First-principles data

r²SCAN gives orthorhombic CsCu3Dy2S5 (space group Cmcm) a Bader volume averaged over Cs sites of 32.4 Å^3, a Bader volume averaged over Dy sites of 15.2 Å^3, a Bader volume averaged over Cu sites of 14.1 Å^3 and a Bader volume averaged over S sites of 25.5 Å^3. r²SCAN gives TiTaC2 (space group P4/mmm) a Bader volume averaged over Ti sites of 7.9 Å^3, a Bader volume averaged over Ta sites of 10.5 Å^3 and a Bader volume averaged over C sites of 12.1 Å^3. r²SCAN gives hexagonal Hf2Sb3Zr3 (space group P63/mcm) a Bader volume averaged over Hf sites of 16.4 Å^3, a Bader volume averaged over Zr sites of 19.1 Å^3 and a Bader volume averaged over Sb sites of 29.3 Å^3. r²SCAN gives hexagonal Al3Mg3RhSi2 (space group P-62m) a Bader volume averaged over Mg sites of 6.1 Å^3, a Bader volume averaged over Rh sites of 36.0 Å^3, a Bader volume averaged over Al sites of 9.5 Å^3 and a Bader volume averaged over Si sites of 34.8 Å^3. r²SCAN predicts that tetragonal Sc4TcTl3 (space group P4/mmm) has a Bader volume averaged over Sc sites of 12.5 Å^3, a Bader volume averaged over Tc sites of 26.1 Å^3 and a Bader volume averaged over Tl sites of 31.7 Å^3. r²SCAN+rVV10 gives C15H20Cl2SiZr (space group P-1) a Bader volume averaged over Zr sites of 12.2 Å^3, a Bader volume averaged over Si sites of 4.5 Å^3, a Bader volume averaged over C sites of 11.3 Å^3, a Bader volume averaged over H sites of 7.0 Å^3 and a Bader volume averaged over Cl sites of 33.2 Å^3. r²SCAN+rVV10 gives hexagonal Mo3Se8W (space group P-6m2) a Bader volume averaged over W sites of 14.2 Å^3, a Bader volume averaged over Mo sites of 13.8 Å^3 and a Bader volume averaged over Se sites of 24.0 Å^3. r²SCAN predicts that trigonal GaHf3Mn8 (space group P3m1) has a Bader volume averaged over Hf sites of 15.3 Å^3, a Bader volume averaged over Mn sites of 15.0 Å^3 and a Bader volume averaged over Ga sites of 17.6 Å^3. r²SCAN predicts that orthorhombic B2NiTa2 (space group Immm) has a Bader volume averaged over Ta sites of 12.5 Å^3, a Bader volume averaged over Ni sites of 11.2 Å^3 and a Bader volume averaged over B sites of 9.4 Å^3. r²SCAN predicts that monoclinic Ga2MgRu (space group P21/c) has a Bader volume averaged over Mg sites of 6.3 Å^3, a Bader volume averaged over Ru sites of 24.2 Å^3 and a Bader volume averaged over Ga sites of 17.6 Å^3. r²SCAN+rVV10 predicts that triclinic C15H15NO3S (space group P-1) has a Bader volume averaged over C sites of 10.5 Å^3, a Bader volume averaged over H sites of 6.3 Å^3, a Bader volume averaged over O sites of 17.5 Å^3, a Bader volume averaged over N sites of 13.3 Å^3 and a Bader volume averaged over S sites of 5.7 Å^3. r²SCAN+rVV10 predicts that monoclinic Br6MgNp (space group C2/m) has a Bader volume averaged over Mg sites of 6.0 Å^3, a Bader volume averaged over Np sites of 19.4 Å^3 and a Bader volume averaged over Br sites of 37.3 Å^3.